First-principles data

Ca4BiTe2Br in I4/mmm, (100) surface plane, d_slab = 6.3 Å
functional: GAM
E_vac − E_CBM: 2.73 eV

LiTiSi2O6 pyroxene, (001) surface plane, d_slab = 5.0 Å
functional: DFT-PBEsol
E_vac − E_CBM: 4.69 eV